Y₄MgAg₅ (space group P4/mmm) by r2SCAN => bare Drude plasma energy 4.51 eV, smallest principal value of unscreened ħω_p 4.17 eV, energy of the lowest plasmon mode 11.22 eV, plasmonic quality factor −ε1/ε2 at 633 nm 0.56, solar energy absorption of an opaque layer 36 %, T_vis of a 10 nm film 42 %
LiTiPdGa (space group F4̄3m) by r²SCAN shifted to the HSE06 gap => long-wavelength index of refraction 4.50, electronic dielectric constant 20.2, RI at 589 nm 5.00, optical absorption edge at 1 μm⁻¹ (direct transitions only) 1.67 eV, calculated E_onset − Eg 0.54 eV, optical absorption edge at 10 μm⁻¹ (direct transitions only) 1.69 eV
Li₃LaU₂Se₆ (space group C2/m) by r2SCAN => energy above the convex hull 29 meV per atom, E_coh 4.60 eV atom⁻¹, mass density 6.10 g cm⁻³, formation enthalpy with spin-orbit coupling -1.688 eV atom⁻¹
LaPtGa (space group P6₃/mmc) by r2SCAN => shortest Pt–Ga distance 2.57 Å, shortest La–Ga distance 3.25 Å
CaRh₂O₆ (space group P3̄1m) by HSE06 => calculated Eg^dir 1.15 eV
MnZrF₆ (manganese hexafluorozirconate) (space group C2/m) by HSE06 => calculated Eg^dir 5.69 eV
K₃La₂PmTe₆ (space group C2/m) by HSE06 (remark: 4f levels left out) => calculated Eg^dir 2.52 eV, calculated band gap with SOC 1.83 eV, calculated smallest direct gap including spin–orbit coupling (SOC) 2.40 eV
Rb₃HI₂ (space group P3̄m1) by r²SCAN+rVV10 => shortest Rb–H distance 3.19 Å, shortest Rb–I distance 3.60 Å